Simulation summary

Cd$_{2}$BeTe$_{3}$ (Cmc2$_{1}$), (010)-oriented surface
functional: r²SCAN
E$_{surf}$: 0.27 J m⁻²

SrNi$_{2}$F$_{6}$ (P-31m), (10-11)-oriented surface
functional: r²SCAN
E$_{surf}$: 0.60 J m⁻²

Ag$_{2}$MgGeTe$_{4}$ (I-4), (101)-oriented surface
functional: r²SCAN
E$_{surf}$: 0.30 J m⁻²

TiIr$_{3}$Al$_{2}$ (P4/mmm), (116)-oriented surface
functional: r²SCAN
E$_{surf}$: 2.52 J m⁻²